DFT results

lutetium nickel boride (LuNi₄B) [P6/mmm, hexagonal] / PBEsol + Boltzmann transport (remark: the same calculation in r2SCAN missed its lab check) / electron-phonon resistivity at 673 K along [100]: 64.7 micro-ohm cm / phonon-limited electrical resistivity along c at 673 K: 24.9 micro-ohm cm / phonon-limited electrical resistivity at 673 K, averaged over directions: 42.2 micro-ohm cm
gas-phase dissociation Ge(SiMe3)Cl3⁻ → GeCl3 + SiMe3⁻ / ωB97M-V//ωB97X-D3(BJ) (remark: not checked against measurements) / dissociation energy (T = 0 K): 3.72 eV
Rh [Fm-3m, cubic], S_Rh at the unstable stacking fault along the 1/6[11-2] slip path on (111) / r2SCAN (remark: not checked against measurements; a lower structure may be missing) / segregation energy at the site closest to the fault plane (negative = bound): -0.358 eV / change in fault energy per 1% of sites, estimated for a dilute random solid solution: -26.4 mJ/m²
isolated system of one neutral gallium atom and one neutral strontium atom, lowest-energy state found, with respect to the isolated atoms / scalar-relativistic CCSD(T) (remark: not checked against measurements) / interaction energy ΔE_int at 0.4 Å: 3588.2 eV / interaction energy ΔE_int at 0.45 Å: 2557.3 eV / interaction energy ΔE_int at 0.5 Å: 1873.8 eV / interaction energy ΔE_int at 0.6 Å: 1062.1 eV / interaction energy ΔE_int at 0.7 Å: 585.6 eV / interaction energy ΔE_int at 0.8 Å: 343.6 eV
the gas-phase dissociative electron attachment e⁻ + SiCl2BrI → SiClBrI + Cl⁻ / CCSD(T)//ωB97X-D3(BJ) (remark: not checked against measurements) / thermodynamic threshold (T = 0 K): 0.95 eV
atomic Si adsorbed on Si-terminated hexagonal MoSi2(10-11) / rev-vdW-DF2 (remark: this method missed its lab check) / energy of formation from SiH₄(g) and H₂(g): -0.61 eV
interstitial H in amorphous InGaZnO4, 168-atom sample no. 5, Fermi level at the conduction band minimum, against ½H2 / HISS (remark: a learned potential made the glass; not checked against measurements) / site-minimum formation energy, charge +1: -0.59 eV / lowest formation energy over sites at charge -1, considering only hydride configurations at -1: 0.22 eV
Si(111) with one H bonded to every outermost Si atom, etch step (*Si)GeI3 + HCl(g) → *SiH + GeI3Cl(g) (HCl breaking the last Ge-Si back bond), A = 1.15 nm² per surface cell / r2SCAN+rVV10 (remark: this method missed its lab check on barriers; a lower path may exist) / E(TS) − E(adsorbed state): 2.45 eV / transition-state energy relative to the separated reactants: 2.21 eV / energy barrier of the back reaction from the adsorbed products: 2.38 eV / E_a,overall (largest rise from any state to a later one, incl. desorption): 2.45 eV
strontium-doped wurtzite ZnO (8.33% of cation sites), single-domain, fully relaxed Zn₄₄Sr₄O₄₈ supercell, one special quasi-random structure / HSE06 (remark: not checked against measurements) / stiffness coefficient C11: 191 GPa / stiffness coefficient C12: 112 GPa / stiffness coefficient C13: 99 GPa / stiffness coefficient C33: 190 GPa / stiffness coefficient C44: 39 GPa
bromellite (BeO), Sb-for-Be substitution, charge state +1, free-carrier scattering neglected, defect concentration 1 × 10²⁰ cm⁻³, directionally averaged / PBEsol (partly with r2SCAN force constants) + T-matrix and Boltzmann transport (remark: the same calculation in r2SCAN missed its lab check on dopants that give free carriers; the defect's scattering is probably a little low) / κ_ph at T = 200 K: 120 W/(m·K) / κ_ph at T = 400 K: 103 W/(m·K) / κ_ph at T = 600 K: 80.6 W/(m·K)
gas-phase protolysis Ru(C2H5)Cp(CO)2 + HCl → Ru(C2H5)Cl(CO)2 + CpH / PBE0-D3(BJ)//ωB97X-D3(BJ) (remark: the same calculation in ωB97M-V missed its lab check on transition metals' reaction enthalpies) / Δ_rH(298 K): 95.7 kJ mol⁻¹
one W atom on free-standing monolayer 1H-MoTe2 with O in place of one Te of the upper face / HSE06+rVV10 on r2SCAN+rVV10 geometries (remark: the same calculation in r2SCAN+rVV10 missed its lab check) / E_bind at the most favourable binding site, free-atom reference, positive when bound: 6.45 eV / most favourable site energy, adatom on the perfect sheet taken as zero: -4.75 eV